First-principles data

r2SCAN meta-GGA gives the (1 1 0) surface plane of IrRh$_{4}$ in I4/m (8.5 Å film) a γ$_{surf}$ of 2.8 J/m².

GGA-PBEsol gives the (1 0 0) surface plane of LaCoN$_{3}$ in P$\bar{1}$ (16.2 Å film) a γ$_{surf}$ of 0.6 J/m².

r2SCAN meta-GGA predicts that the (1 0 0) surface plane of Ni$_{8}$Cu$_{3}$ in C2/m (7.5 Å film) has a γ$_{surf}$ of 2.5 J/m².

TM predicts that the (100) surface of MoAl4 in I4/m (6.5 Å film) (remark: doubtful: it includes the strain energy of another functional's geometry) has a γ$_{surf}$ of 2.2 J/m².

rVV10 gives the (0 1 0) surface plane of Co$_{4}$Ni in Immm (7.0 Å film) (remark: doubtful: it includes the strain energy of another functional's geometry) a γ$_{surf}$ of 2.7 J/m².

r2SCAN meta-GGA gives the (11$\bar{2}$0) surface plane of FeCN$_{2}$ in P6$_{3}$/mmc (4.6 Å film) (remark: not the ground state) a γ$_{surf}$ of 0.6 J/m².

SevenNet-l3i5 (machine-learned potential) gives the (0 1 0) surface plane of TiCo in Pnma (10.2 Å film) a γ$_{surf}$ of 1.6 J/m².

GGA-PBEsol predicts that the (1 0 1) surface plane of Ti$_{4}$NbGe$_{3}$ in I4/mcm (9.0 Å film) has a γ$_{surf}$ of 2.0 J/m².

r2SCAN meta-GGA predicts that the (110) surface of VPt4Pd2 in C2/m (10.5 Å film) has a γ$_{surf}$ of 2.0 J/m².

HSEsol gives the (1 0 0) surface plane of Ta$_{3}$Nb$_{2}$Fe in Cmmm (9.0 Å film) (remark: doubtful: it includes the strain energy of another functional's geometry) a γ$_{surf}$ of 2.5 J/m².

r2SCAN meta-GGA predicts that the (10$\bar{1}$0) surface plane of CaY$_{2}$Ag$_{6}$ in P6/mmm (21.0 Å film) has a γ$_{surf}$ of 1.1 J/m².

DFT-LDA gives the (0 1 0) surface plane of La$_{2}$Co$_{2}$Ge$_{2}$N in C2/m (3.9 Å film) (remark: doubtful: it includes the strain energy of another functional's geometry) a γ$_{surf}$ of 1.6 J/m².

SevenNet-l3i5 (machine-learned potential) gives the (100) surface of Ba4LaO5 in I4 (8.5 Å film) a γ$_{surf}$ of 0.2 J/m².

HSE06 hybrid DFT gives the (0 0 1) surface plane of Ag$_{8}$In in I4/mmm (6.2 Å film) (remark: doubtful: it includes the strain energy of another functional's geometry) a γ$_{surf}$ of 0.8 J/m².

GGA-PBEsol predicts that the (1 1 0) surface plane of Hf$_{3}$Co$_{2}$Cu in P4/mmm (6.7 Å film) has a γ$_{surf}$ of 1.9 J/m².

DFT-LDA predicts that the (1 1 0) surface plane of Ru$_{2}$AuAl$_{3}$ in P4/mmm (10.9 Å film) (remark: doubtful: it includes the strain energy of another functional's geometry) has a γ$_{surf}$ of 2.0 J/m².

r2SCAN meta-GGA predicts that the (0 1 0) surface plane of ZrCoSi in Pnma (7.6 Å film) has a γ$_{surf}$ of 2.6 J/m².

SevenNet-l3i5 (machine-learned potential) predicts that the (11$\bar{2}$0) surface plane of HfInSe$_{2}$ in R3m (3.6 Å film) has a γ$_{surf}$ of 0.3 J/m².

HSE06 hybrid DFT predicts that the (010) surface of SrCaO4 in C2/m (4.7 Å film) has a γ$_{surf}$ of 0.6 J/m².

PBEsol+SOC gives the (110) surface of BaAg2SiSe2Te2 in Fmm2 (3.6 Å film) (remark: doubtful: it includes the strain energy of another functional's geometry) a γ$_{surf}$ of 0.3 J/m².

vdW-DF2 predicts that the (10$\bar{1}$1) surface plane of CaZn$_{2}$P$_{2}$ in P$\bar{3}$m1 (9.2 Å film) has a γ$_{surf}$ of 0.9 J/m².

GGA-PBEsol predicts that the (10$\bar{1}$0) surface plane of MgY$_{4}$Zn$_{2}$Al in R$\bar{3}$m (5.9 Å film) has a γ$_{surf}$ of 1.3 J/m².

GGA-PBEsol predicts that the (110) surface of ScZrRuIn in P4mm (11.4 Å film) has a γ$_{surf}$ of 1.7 J/m².

r2SCAN meta-GGA gives the (0 1 0) surface plane of ordered In$_{0.2}$Al$_{0.8}$As$_{0.6}$Sb$_{0.4}$ in Imm2 (4.2 Å film) a γ$_{surf}$ of 0.6 J/m².